Simulation summary

With r2SCAN+rVV10, we obtain for a free-standing (010) film of 6 cation layers cut from monoclinic (P21/c) ZrO2 (with 1 NH3 taken up on each face per 27 Å² cell) (remark: not checked against measurements) a mean cation–NH₂ bond distance for 2-fold coordinated NH₂ at the surface of 2.25 Å, a mean net Bader charge of NH₂ bridging 2 cations at the surface of -0.58 e, a mean cation–O bond length for 2-coordinate O at the surface of 2.03 Å, a mean QTAIM charge of surface O with 2 nearest-neighbour cations of -1.27 e, a mean cation–O bond length for 3-coordinate O at the surface of 2.16 Å and a mean QTAIM charge of surface O with 3 nearest-neighbour cations of -1.33 e. Calculations on an unsupported (110) slab of rutile TiO₂ (space group P42/mnm) containing 4 cation layers (2 by 1 cell, top and bottom faces each with 2 × (O removed, NH put in its place) per 38 Å² cell) with r2SCAN+rVV10 (remark: not checked against measurements) yield a mean cation–NH₂ bond distance for 2-fold coordinated NH₂ at the surface of 2.10 Å, a mean net Bader charge of NH₂ bridging 2 cations at the surface of -0.53 e, a mean cation–O bond length for 2-coordinate O at the surface of 1.82 Å, a mean QTAIM charge of surface O with 2 nearest-neighbour cations of -1.03 e, a mean cation–O bond length for 3-coordinate O at the surface of 1.98 Å and a mean QTAIM charge of surface O with 3 nearest-neighbour cations of -1.22 e. With r2SCAN+rVV10, we obtain for a freestanding Hf₀.₅Zr₀.₅O₂ membrane with (111) faces and 5 cation layers, derived from the polar oIII polymorph (Pca2_1) (spontaneous polarization along c, Hf and Zr on alternating atomic planes, substitutional NH on O sites at 2 per 45 Å² of each surface) (remark: not checked against measurements) a mean length of the bonds from NH₂ to its 2 coordinating metal ions at the negative polar termination of 2.30 Å, a Bader charge averaged over NH₂ species bonded to 2 cations at the surface with negative bound charge of -0.63 e, a ⟨d_M–O⟩ for μ_2-O at the negative polar surface of 1.99 Å, an average Bader charge of 2-fold cation-coordinated oxygen at the negatively polarized surface of -1.27 e, a ⟨d_M–O⟩ for μ_3-O at the negative polar surface of 2.15 Å and an average Bader charge of 3-fold cation-coordinated oxygen at the negatively polarized surface of -1.34 e. With r2SCAN+rVV10, we obtain for an isolated Al₂O₃(001) slab of 6 cation layers built from the θ phase (C2/m) (planes indexed in a 11.8 × 2.9 × 5.6 Å lattice, (2×1) surface mesh, loading of 1 NH₃/34 Å² on each face) (remark: not checked against measurements) a mean cation–NH₂ bond distance for 2-fold coordinated NH₂ at the surface of 1.97 Å, a mean net Bader charge of NH₂ bridging 2 cations at the surface of -0.80 e, a mean cation–O bond length for 2-coordinate O at the surface of 1.80 Å, a mean QTAIM charge of surface O with 2 nearest-neighbour cations of -1.59 e, a mean cation–O bond length for 3-coordinate O at the surface of 1.84 Å and a mean QTAIM charge of surface O with 3 nearest-neighbour cations of -1.66 e.